First-principles data

With r²SCAN with HSE06 band edges, we obtain for Cr on the Y site in monoclinic BiY$_3$O$_3$ (C2/m) (4i Wyckoff site with reduced coordinates (0.13, 0, 0.9)) (remark: further charges may be stable) an unpaired electron number in the q = -1 state of 4 and an unpaired electron number in the q = -2 state of 5.
With r²SCAN+rVV10 with HSE06 band edges, we obtain for a Nb-site vacancy in cubic NbAu$_3$Te$_4$ (P$\bar{4}$3m) (in the growth regime where the defect forms most readily) (remark: further charges may be stable) a defect formation energy at the valence band maximum (q = -5) of 6.50 eV.
Calculations on C migration by the interstitial mechanism in HfZrO4 (ordered ferroelectric, charge -2) with RPA+ on r²SCAN's orbitals (remark: this method missed its lab check) yield an activation energy for migration along [1 0 0] of 1.11 eV.
Calculations on monoclinic In$_2$Se$_3$(010) surface (Cc) (InSe$_2$-terminated, with Se beneath) with r²SCAN+rVV10 yield a mean tensile surface stress (τ$_{11}$ + τ$_{22}$)/2 of -0.2 N/m.